LaYN2 (space group P4/mmm); B3LYP (remark: doubtful: it includes the strain energy of another functional's geometry); mixing energy relative to LaN and YN in the Fm-3m structure 94.40 meV/atom